Simulation summary

We ran DFT-PBEsol on polar orthorhombic HfO2 (space group 29) with cation-site Ca at 3.12% and compensating O vacancies on 1.56% of the O sublattice ((111)-oriented film, ε = +1% (biaxial), one Hf31CaO63 special quasirandom structure, monodomain, x1 along the long cell axis, x3 along P referenced to fluorite) (remark: not checked against measurements) and found that its piezoelectric constant e33 is -1.15 C/m², its piezoelectric constant e31 is -1.61 C/m², its piezoelectric constant e32 is -1.40 C/m², its piezoelectric constant e15 is -0.27 C/m² and its piezoelectric constant e24 is 0.62 C/m². We ran DFT-r2SCAN on wurtzite AlN with Sc on 8.33% of the cation sites ((0001) film at +2% biaxial strain, one quasi-random Al44Sc4N48 cell, single domain) (remark: not checked against measurements) and found that its piezoelectric constant e33 is 2.16 C/m², its piezoelectric constant e31 is -0.51 C/m², its piezoelectric constant e15 is -0.15 C/m² and its piezoelectric constant e31,f of a clamped film is -1.39 C/m². We ran DFT-r2SCAN on polar orthorhombic (Pca21) ZrO2 ((011)-oriented film, ε = +3% (biaxial), monodomain, x1 along the long cell axis, x3 along P referenced to fluorite) (remark: not checked against measurements) and found that its piezoelectric constant e33 is -2.23 C/m², its piezoelectric constant e31 is -4.69 C/m², its piezoelectric constant e32 is -2.76 C/m², its piezoelectric constant e15 is -0.79 C/m² and its piezoelectric constant e24 is 0.58 C/m². We ran DFT-PBEsol on polar orthorhombic ZrO2 (space group 29) with cation-site Dy at 6.25% and compensating O vacancies on 1.56% of the O sublattice (stress-free, one Zr30Dy2O63 SQS, monodomain, 1 = long axis, 3 = polarization direction with fluorite as the nonpolar reference) (remark: not checked against measurements) and found that its piezoelectric constant e33 is -1.42 C/m², its piezoelectric constant e31 is -1.17 C/m², its piezoelectric constant e32 is -1.67 C/m², its piezoelectric constant e15 is -0.18 C/m² and its piezoelectric constant e24 is 0.75 C/m². We ran DFT-r2SCAN on wurtzite AlN co-doped with 12.5% Mg and 12.5% Hf on the cation sublattice, with the dopants restricted to every other basal plane (σ = 0, Al36Mg6Hf6N48 supercell, monodomain) (remark: not checked against measurements) and found that its piezoelectric constant e33 is 1.70 C/m², its piezoelectric constant e31 is -0.58 C/m², its piezoelectric constant e15 is -0.33 C/m² and its piezoelectric constant e31,f of a clamped film is -1.25 C/m². We ran r²SCAN+rVV10 on polar orthorhombic ZrO2 (space group 29) with cation-site Ba at 3.12% and compensating O vacancies on 1.56% of the O sublattice ((111)-oriented film, ε = +2% (biaxial), one Zr31BaO63 special quasirandom structure, monodomain, x1 along the long cell axis, x3 along P referenced to fluorite) (remark: not checked against measurements) and found that its piezoelectric constant e33 is -1.51 C/m², its piezoelectric constant e31 is -2.41 C/m², its piezoelectric constant e32 is -2.20 C/m², its piezoelectric constant e15 is -0.44 C/m² and its piezoelectric constant e24 is 0.62 C/m². We ran DFT-PBEsol on polar orthorhombic HfO2 (space group 29) with cation-site La at 6.25% and compensating O vacancies on 1.56% of the O sublattice ((001)-oriented film, ε = +3% (biaxial), one Hf30La2O63 special quasirandom structure, monodomain, x1 along the long cell axis, x3 along P referenced to fluorite) (remark: not checked against measurements) and found that its piezoelectric constant e33 is -2.98 C/m², its piezoelectric constant e31 is -5.36 C/m², its piezoelectric constant e32 is -2.86 C/m², its piezoelectric constant e15 is -1.02 C/m² and its piezoelectric constant e24 is 0.11 C/m². When polar orthorhombic (Pca21) ZrO2 with Sc on 6.25% of the cation sites and compensating vacancies on 1.56% of the O sites ((111) film at +3% biaxial strain, one quasi-random Zr30Sc2O63 cell, single domain, axis 1 the long one and 3 along the polarization as counted from fluorite) is calculated with r²SCAN+rVV10 (remark: not checked against measurements; the polar phase is strongly distorted), the piezoelectric constant e33 is -2.03 C/m², the piezoelectric constant e31 is -3.43 C/m², the piezoelectric constant e32 is -3.10 C/m², the piezoelectric constant e15 is -0.34 C/m² and the piezoelectric constant e24 is 1.08 C/m². When polar orthorhombic HfO2 (space group 29) with cation-site B at 12.5% and compensating O vacancies on 3.12% of the O sublattice (stress-free, one Hf28B4O62 SQS, monodomain, 1 = long axis, 3 = polarization direction with fluorite as the nonpolar reference) is calculated with r²SCAN+rVV10 (remark: not checked against measurements), the piezoelectric constant e33 is -0.88 C/m², the piezoelectric constant e31 is -1.20 C/m², the piezoelectric constant e32 is -0.75 C/m², the piezoelectric constant e15 is -0.25 C/m² and the piezoelectric constant e24 is 0.28 C/m². We ran DFT-HSE06 on wurtzite Zn0.67Mg0.33O with Ca on 8.33% of the cation sites (stress-free, one quasi-random Zn28Mg16Ca4O48 cell, single domain) (remark: not checked against measurements) and found that its piezoelectric constant e33 is 1.47 C/m², its piezoelectric constant e31 is -0.58 C/m², its piezoelectric constant e15 is -0.41 C/m² and its piezoelectric constant e31,f of a clamped film is -1.44 C/m². When La-doped wurtzite AlN with La on 4.17% of cation sites (zero stress, one Al46La2N48 special quasirandom structure (SQS), single-domain) is calculated with r²SCAN+rVV10 (remark: not checked against measurements), the piezoelectric constant e33 is 1.55 C/m², the piezoelectric constant e31 is -0.58 C/m², the piezoelectric constant e15 is -0.42 C/m² and the piezoelectric constant e31,f of a clamped film is -1.05 C/m². When polar orthorhombic ZrO2 (space group 29) with cation-site Be at 3.12% and compensating O vacancies on 1.56% of the O sublattice ((001)-oriented film, ε = 0% (biaxial), one Zr31BeO63 special quasirandom structure, monodomain, x1 along the long cell axis, x3 along P referenced to fluorite) is calculated with DFT-r2SCAN (remark: not checked against measurements), the piezoelectric constant e33 is -2.23 C/m², the piezoelectric constant e31 is -1.72 C/m², the piezoelectric constant e32 is -2.33 C/m², the piezoelectric constant e15 is 0.10 C/m² and the piezoelectric constant e24 is 0.77 C/m².